## aminated monoclinic HfO2(001), with 3.8 bridging NH2 and 3.8 bridging OH per nm², then modified (added HF: 0.9 per nm²), recoil ejection of F from the surface, individual trajectory of fluorine recoiling perpendicularly outward from 1.60 Å below the slab's highest atom, initial kinetic energy 10.18 eV, 2 F–Hf bonds to the surface, 0 K, 1.06 nm² cell
r2SCAN molecular dynamics results
remark: the fragment may still share charge with the slab where its flight was stopped
backward pull on the F atom 5.38 fs into the trajectory: 2.52 eV/Å
backward pull on the F atom 11.12 fs into the trajectory: 2.32 eV/Å
backward pull on the F atom 16.24 fs into the trajectory: 1.60 eV/Å
backward pull on the F atom 22.74 fs into the trajectory: 1.25 eV/Å
backward pull on the F atom 28.41 fs into the trajectory: 1.05 eV/Å
backward pull on the F atom 35.51 fs into the trajectory: 0.97 eV/Å

## TMS-functionalized α-cristobalite SiO$_2$(101) with 2.4 O-TMS and 2.4 OH per nm², surface O atom (bonded to H and Si, and to B of the adsorbate; 3.3 Å below the adsorbate-free surface's top heavy atom) beside intact adsorbed BH3, adsorbate coverage of 0.61 per nm²
PBEsol ΔSCF on r2SCAN+rVV10 geometries results
remark: its lab check passed, but had no case like this; one of several forms of this termination; at best metastable, as a reacted form is lower
BE(O 1s) relative to E$_{vac}$ of the surface prior to adsorption (single-line experimental calibration): 539.23 eV
XPS chemical shift of O 1s from the substrate component: 2.01 eV

## wurtzite GaN in P63mc, F on N's site next to Zn on Ga's site, charge -1, atom: N with 3 Ga at 1.89 to 1.92 Å and 1 Zn at 1.99 Å, 2.0 Å from the defect
DFT (r2SCAN) results
QTAIM atomic charge of N in the ground state: -1.59 e
shift in the QTAIM atomic charge of N from its value in the defect-free crystal: 0.02 e

## SiH$_3$N(CH$_3$)$_2$(a) → SiH$_2$N(CH$_3$)$_2$(a) + H(a) on Si-terminated NiSi$_2$(111) predosed to a coverage of 15.6 Ni atoms/nm², 1.15 nm² of surface per periodic cell
rev-vdW-DF2 results
remark: this method missed its lab check on clean surfaces' barriers; it binds differently on the clean surface
ΔE$_a$,app (covered − clean), with gas-phase reference states: -1.18 eV

## zircon-type HfSiO$_4$, Sn dopant on a Hf site, charge -1, spin 1/2, about D2d symmetry, nucleus: Sn with 8 O at 2.20 to 2.40 Å, part of the defect and with the most spin
r2SCAN on HSE06 geometries results
remark: this charge is never the stable one
atomic spin population (Voronoi partitioning): 0.441 electrons

## zinc blende Zn$_{0.67}$Mg$_{0.33}$O doped with Ga on 8.33% of cation sites, charge-compensated by cation vacancies on 4.17% of cation sites, fully relaxed Zn$_{26}$Mg$_{16}$Ga$_4$O$_{48}$ supercell, one special quasi-random structure
DFT (LDA) results
remark: not checked against measurements
ΔE vs. wurtzite (B4): 30.9 meV per formula unit

## formation of MoF$_4$* and HF* from MoF$_5$* and H* on the (001) facet of β-Mo$_2$N terminated by both molybdenum and nitrogen
harmonic transition-state theory on r2SCAN+rVV10//rev-vdW-DF2 results
remark: the same calculation in rev-vdW-DF2 missed its lab check on barriers; may include the slab's own magnetism; a lower minimum than the products' lies just after the saddle; the path's real top is probably higher; only an estimate, as no saddle converged
common logarithm of the rate constant of the back reaction in s⁻¹ per site, at 300 °C and unit coverages: 7.2

## CH3O adsorbed on Ru(0001) precovered with 3.1 Me-amd per nm², 1.59 nm² cell, Me-amd: N,N'-dimethylacetamidinate
rev-vdW-DF2 results
remark: this method missed its lab check on clean surfaces
formation energy referenced to gas-phase CH$_4$, H$_2$O and H$_2$: 1.08 eV